Computed values

Within DFT-r2SCAN, a neutral Al-on-Sr antisite (16-fold site) in Al2Pd7Sr3 (space group #12) (36-atom host supercell, chemical potentials taken from the elemental phases) is found to have a defect formation energy of 1.24 eV.

A neutral vacancy on the Mg sublattice in Mg6O8Si (space group #225) (60-atom host supercell, chemical potentials taken from the elemental phases) was studied in r2SCAN+rVV10 (remark: doubtful: it includes the strain energy of another functional's geometry), where its defect formation energy equals 9.39 eV.